First-principles data

w-AlN, Hf substitutional on Al (HfAl), charge -1, spin 1, about Cs symmetry, nucleus: Al with 4 N at 1.84 to 1.91 Å, 5.25 Å from the atom with the most spin | PBEsol on HSE06 geometries (remark: the ground state is unsure) | ²⁷Al C_Q -2.65 MHz | net unpaired spin inside the atomic Voronoi polyhedron 0.020 electrons
θ-Al₂O₃ (C2/m), Al monovacancy adjacent to interstitial H (V_{Al}–Hᵢ), charge -1, spin 1/2, on the Al site with 4 O at a mean 1.77 Å, about Cs symmetry, nucleus: Al with 6 O at 1.87 to 1.97 Å, part of the defect, 3.56 Å from the atom with the most spin | r²SCAN on HSE06 geometries | ²⁷Al C_Q 5.95 MHz | net unpaired spin inside the atomic Voronoi polyhedron 0.000 electrons